Computed values

With PBEsol+DMFT, we obtain for a Sc dopant on a Ti site (Sc_Ti) in Cu2Ti [Fd-3m] (1 of 8 replaced) a largest lasting magnetic moment of any d shell in the paramagnetic regime of 0.973 μ_B and a maximum instantaneous local moment of a d shell of 1.855 μ_B. Calculations on the (1 0 0) surface of germanium(IV) oxide (GeO2) [Pnma] (film thickness 7.2 Å) with DFT-PBEsol yield an IP of 6.50 eV. Calculations on a W dopant on a Co site (W_Co) in AlCoMn2 [F-43m] (1 of 8 replaced) with DFT-r2SCAN (remark: doubtful) yield a ΔE_sub of 1.02 eV. With DFT-r2SCAN, we obtain for neutral Si on the Sn site (Si_Sn) (site 2 of 3) in Sn3Ge2Si3 [P3m1] (32-atom supercell) a mean radial shift ⟨Δr⟩ of the defect's first neighbours (negative if inward) of -0.159 Å and a maximum host-atom displacement of 0.187 Å. Calculations on the (1 0 0) surface of Pd5Pt2Fe2 [C2/m] (film thickness 8.2 Å) with HISS yield a calculated VBM–CBM gap of 0.00 eV. Calculations on a sheet of Pt2SSe3 [P21/m] (thickness of 2 layers) with r2SCAN+SOC yield a calculated direct gap Eg,dir of 1.002 eV. With r2SCAN+SOC, we obtain for P substituting for N (next to 3 Hf and 3 Sc) in Sc2HfN3 [P-3m1] (1 in 12) a D(E) averaged from about 0.4 eV below to about 0.4 eV above EF of 0.182 states/eV per atom. Calculations on trilead tetraoxide (Pb3O4) [Pbam] with DFT-HSE06 yield a calculated direct gap Eg,dir of 2.644 eV. Calculations on PtSnHfS6 [Cm] with GLLB-SC yield a hole effective mass mh* harmonically averaged over directions of 1.213 mₑ. With rev-vdW-DF2, we obtain for neutral Sr on the Pb site (Sr_Pb) in Pb2SrO2Cl2 [C2/m] (28-atom supercell) a calculated largest Eg near the Fermi energy of 2.511 eV and a calculated highest occupied to lowest unoccupied eigenvalue gap of 2.511 eV. Calculations on a neutral O vacancy (next to 1 Al and 3 Ga) in CuGa4AlO8 [F-43m] (28-atom cell) with DFT-r2SCAN yield a mean radial shift ⟨Δr⟩ of the defect's first neighbours (negative if inward) of -0.014 Å and a maximum host-atom displacement of 0.121 Å. With DFT-HSE06, we obtain for the (0 1 0) surface of HgMgSe2 [Cm] (film thickness 10.7 Å) a specific surface energy of 0.31 J m⁻². With DFT-PBEsol, we obtain for Cd5STeSe3 [Pm] an energy relative to the composition-weighted average of Cd5STe4 and Cd5SSe4 in their Cm forms of 6.022 meV/atom. With DD-RSH-CAM, we obtain for neutral I on the Br site (I_Br) (site 1 of 2) in PtBr2I2 [P-1] (30-atom supercell) a calculated largest Eg near the Fermi energy of 1.719 eV and a calculated highest occupied to lowest unoccupied eigenvalue gap of 1.719 eV. Calculations on the (0 0 1) surface of GaBa4 [I4/m] (film thickness 12.5 Å) with DFT-r2SCAN yield a D(E) averaged from about 0.2 eV below to about 0.2 eV above EF of 1.192 states/eV per atom. Calculations on the (11-20) surface of Zn4HgTe5 [R3m] (film thickness 4.4 Å) with DFT-PBEsol yield a calculated VBM–CBM gap of 1.96 eV. With DFT-PBEsol, we obtain for a Ta dopant on an Y site (Ta_Y) (14-fold site) in In2PtY6 [P-62m] (1 of 18 replaced) a D(E) averaged from about 0.4 eV below to about 0.4 eV above EF of 1.270 states/eV per atom. With r2SCAN+rVV10, we obtain for Cu3NiCo [R3m] a D(E) averaged from about 0.2 eV below to about 0.2 eV above EF of 0.552 states/eV per atom, a spin polarization near the Fermi level of -40.84 % and a maximum atom-resolved spin moment of 1.927 μ_B. Calculations on the (1 0 0) surface of Cu3Ba2Se2O2 [I4/mmm] (film thickness 6.0 Å) with DFT-r2SCAN (remark: doubtful) yield an E_vac − EF of 3.77 eV. With BEEF-vdW, we obtain for a neutral Mn vacancy defect (v_Mn) in MnTiO4 [P2/c] (24-atom supercell, referenced to the pure elements) (remark: not the ground state; doubtful: it includes the strain energy of another functional's geometry) an E_f of 8.43 eV. Calculations on the (001) surface of MoCo8 [I4/mmm] (7.0 Å film) with rev-vdW-DF2 (remark: doubtful) yield an E_vac − EF of 4.89 eV. With DFT (LDA), we obtain for a Mn dopant on a Cu site (Mn_Cu) (next to 10 Cu and 2 Ti) in Cu8Ti [I4/mmm] (1 of 24 replaced) a D(E) averaged from about 0.4 eV below to about 0.4 eV above EF of 0.667 states/eV per atom, a spin polarization near the Fermi level of -13.46 % and a maximum atom-resolved spin moment of 2.383 μ_B. With DFT-HSE06, we obtain for Pd substituting for Cu (site 2 of 3) in MoCu5 [P4/mmm] (1 in 45) (remark: doubtful: it includes the strain energy of another functional's geometry) a ΔE_sub of -0.42 eV. With DFT-HSE06, we obtain for Rh5Si3 [Pbam] a formation energy from the elements of -0.98 eV per atom.